Computed values

An ordered monolayer of the carboxylic acid C13H23F3O2 (R-COOH → RCOO* + ½ H2, R = 12,12,12-trifluorododecyl) on Cu(111) (clean surface) (4.55 molecules per nm², 1 per cell) was studied in rev-vdW-DF2 (remark: not checked against measurements), where its reaction energy per molecule relative to the uncoated surface and gas-phase molecules (negative = favorable) equals -1.57 eV, its areal reaction energy ΔE/A (uncoated surface and gas as reference, ΔE < 0 favorable) equals -7.1 eV/nm² and its work function of the unfunctionalized surface equals 5.08 eV.
Within optB88-vdW on rev-vdW-DF2 geometries, an ordered monolayer of the alkene C14H28 (Si-H* + R-CH=CH2 → Si-CH2CH2R*, R = dodecyl) on H-terminated Si(111) (one H per surface Si atom) (5.21 molecules per nm², 2 per cell) (remark: not checked against measurements) is found to have a reaction energy per molecule relative to the uncoated surface and gas-phase molecules (negative = favorable) of -2.11 eV.
An ordered monolayer of the alcohol C4H10O (R-OH → RO* + ½ H2, R = butyl) on Ru(0001) (clean surface) (5.29 molecules per nm², 1 per cell) was studied in r²SCAN+rVV10 on rev-vdW-DF2 geometries (remark: not checked against measurements), where its reaction energy per molecule relative to the uncoated surface and gas-phase molecules (negative = favorable) equals -1.08 eV and its work function of the unfunctionalized surface equals 5.16 eV.
An ordered monolayer of the thiol C11H24S (R-SH → RS* + ½ H2, R = undecyl) on W(110) (clean surface) (4.72 molecules per nm², 1 per cell) was studied in r²SCAN+rVV10 on rev-vdW-DF2 geometries (remark: not checked against measurements), where its reaction energy per molecule relative to the uncoated surface and gas-phase molecules (negative = favorable) equals -3.39 eV and its work function of the unfunctionalized surface equals 5.02 eV.
An ordered monolayer of the carboxylic acid C12H24O3 (R-COOH → RCOO* + H*, R = 11-hydroxyundecyl, H* on a surface anion) on pristine (0001) face of the α polymorph of Al2O3 (5.11 molecules per nm², 1 per cell) was studied in rev-vdW-DF2 (remark: not checked against measurements), where its reaction energy per molecule relative to the uncoated surface and gas-phase molecules (negative = favorable) equals -3.03 eV and its areal reaction energy ΔE/A (uncoated surface and gas as reference, ΔE < 0 favorable) equals -15.5 eV/nm².
An ordered monolayer of the phosphonic acid C6H6F9O3P (R-PO(OH)2 → RPO3H* + ½ H2, R = 1H,1H,2H,2H-perfluorohexyl) on Mo(110) (clean surface) (3.58 molecules per nm², 1 per cell) was studied in r²SCAN+rVV10 on rev-vdW-DF2 geometries (remark: not checked against measurements), where its reaction energy per molecule relative to the uncoated surface and gas-phase molecules (negative = favorable) equals -3.36 eV and its work function of the unfunctionalized surface equals 4.76 eV.
Within r²SCAN+rVV10 on rev-vdW-DF2 geometries, an ordered monolayer of the phosphonic acid C6H7O3P (R-PO(OH)2 → RPO3* + H2, R = phenyl) on bare (100) surface of TiN (4.48 molecules per nm², 2 per cell) (remark: not checked against measurements) is found to have a reaction energy per molecule relative to the uncoated surface and gas-phase molecules (negative = favorable) of -3.36 eV and a work function of the unfunctionalized surface of 2.78 eV.
Within rev-vdW-DF2, an ordered monolayer of the thiol C12H23F3S (R-SH → RS* + ½ H2, R = 12,12,12-trifluorododecyl) on Co(0001) (clean surface) (3.17 molecules per nm², 1 per cell) (remark: not checked against measurements) is found to have a reaction energy per molecule relative to the uncoated surface and gas-phase molecules (negative = favorable) of -2.75 eV, an areal reaction energy ΔE/A (uncoated surface and gas as reference, ΔE < 0 favorable) of -8.7 eV/nm² and a work function of the unfunctionalized surface of 5.23 eV.
An ordered monolayer of the silanetriol C6H8O3Si (O-H* + R-Si(OH)3 → O-Si(OH)2R* + H2O, R = phenyl) on α-cristobalite SiO2(101) with 4.9 single silanols per nm² (2.45 molecules per nm², 1 per cell) was studied in BEEF-vdW on rev-vdW-DF2 geometries (remark: not checked against measurements; the silanes aren't cross-linked), where its reaction energy per molecule relative to the uncoated surface and gas-phase molecules (negative = favorable) equals -0.86 eV.
An ordered monolayer of the thiol C2H6S (R-SH → RS* + H*, R = ethyl, H* on a surface anion) on clean (001) surface of monoclinic WO3 (1.84 molecules per nm², 1 per cell) was studied in BEEF-vdW on rev-vdW-DF2 geometries (remark: not checked against measurements; protons moved, so the layer isn't quite the equation's product), where its reaction energy per molecule relative to the uncoated surface and gas-phase molecules (negative = favorable) equals -0.68 eV.
An ordered monolayer of the phosphonic acid C10H6F17O3P (R-PO(OH)2 → RPO3H* + H*, R = 1H,1H,2H,2H-perfluorodecyl, H* on a surface anion) on bare monoclinic HfO2(-111) (2.29 molecules per nm², 1 per cell) was studied in r²SCAN+rVV10 on rev-vdW-DF2 geometries (remark: not checked against measurements; protons moved, so the layer isn't quite the equation's product), where its reaction energy per molecule relative to the uncoated surface and gas-phase molecules (negative = favorable) equals -4.83 eV.
Within optB88-vdW on rev-vdW-DF2 geometries, an ordered monolayer of the phosphonic acid C12H24F3O3P (R-PO(OH)2 → RPO3H* + H*, R = 12,12,12-trifluorododecyl, H* on a surface anion) on bare (111) surface of Cu2O (3.23 molecules per nm², 1 per cell) (remark: not checked against measurements; a non-stoichiometric surface may be more stable; includes a rearrangement of the surface) is found to have a reaction energy per molecule relative to the uncoated surface and gas-phase molecules (negative = favorable) of -3.67 eV.